First-principles data

* Ba₃TiTa₄O₁₅ (101) surface (Pc, monoclinic): DFT-r2SCAN (remark: perhaps lowered by a distortion) E_surf 1.14 J/m2
* CaY₂Te₄ (101) surface (C2/m, monoclinic): DFT-r2SCAN E_surf 0.39 J/m2
* Ag₂BeSnS₄ (110) surface (I4̄2m, tetragonal): r2SCAN+rVV10 E_surf 0.60 J/m2
* Al₂GeTe (100) surface (P4̄m2, tetragonal): DFT-r2SCAN E_surf 0.78 J/m2
* W6Mo (R-3), (70-71) surface: DFT-r2SCAN E_surf 3.63 J/m2
* Na₅Ca₂ (107) surface (I4/mmm, tetragonal): DFT-r2SCAN E_surf 0.30 J/m2
* Ca₃GaAs₃ (102) surface (Pnma, orthorhombic): DFT-r2SCAN E_surf 0.75 J/m2
* SrCaTi₂O₆ (110) surface (Cmcm, orthorhombic): r2SCAN+rVV10 E_surf 1.44 J/m2